We ran DFT (r2SCAN) on Ta2V4FeIr (Pm) and found that its shortest distance from Ir to its first shell of neighbours is 2.681 Å and its longest distance from Ir to its first shell of neighbours is 2.779 Å.